Simulation summary

HSEsol run on BiSb3Te6 (space group Cm), neutral vacant Sb site (site 1 of 3), 30 atoms/cell (remark: doubtful) finished: net spin moment of the cell = 0.493 μB, largest spin moment on one atom = 0.038 μB
PBEsol run on MnNiF4 (space group Cmmm), neutral vacant F site (next to 1 Mn and 2 Ni), 24 atoms/cell finished: calculated gap between filled and empty levels = 0.451 eV
SevenNet-l3i5+D3(BJ) (machine-learned potential) run on Mg3CdO4 (space group P-43m) finished: formation energy = -2.2 eV per atom
r2SCAN run on Pd3Pt2NiSiGe2 (space group Pm) finished: density = 12.04 g/cm³, mean distance to the nearest neighbour = 2.420 Å, lattice constant a = 6.428 Å, lattice constant b = 3.581 Å, lattice constant c = 6.476 Å, β of the conventional cell = 119.5 °
PW91 run on Mo3Te2Se4, sheet (remark: doubtful: it includes the strain energy of another functional's geometry) finished: formation energy = -0.5 eV per atom
HSE06@PBE run on Si3GeC2O4 (space group C2), two-dimensional structure, 2-layer finished: calculated smallest direct gap = 3.106 eV
PET-OMat-S (machine-learned potential) run on MnFePtNi (space group P4mm), neutral Pt vacancy, 32-atom cell, from the pure elements finished: formation energy = 2.3 eV
HSEsol run on WMoSeTe3 (space group P3m1), Bi-for-Mo substitution, sublattice concentration 1/4 (remark: doubtful: the moment doesn't fit the electron count, so bands are partly filled on this k-mesh) finished: calculated widest gap near the Fermi level = 0.299 eV, calculated gap between filled and empty levels = 0.000 eV, net spin moment of the cell = 1.5 μB, largest spin moment on one atom = 0.219 μB
r²SCAN+D3(BJ) run on MgSiO3, (100) slab, slab thickness of about 12 Å, surface indexed in the ordered cell finished: calculated band gap = 5.3 eV
LDA run on In2CS (space group P3m1), (11-20) surface, 5.7 Å film finished: ionization energy = 5.1 eV
PBEsol run on PdTeSe (space group P3m1), (11-20) facet, 5.8 Å thin film finished: surface energy = 0.7 J/m²
AM05 run on Cu (space group Fm-3m), neutral N interstitial, 27-atom cell, from the pure elements (remark: doubtful: it includes the strain energy of another functional's geometry) finished: formation energy = 2.1 eV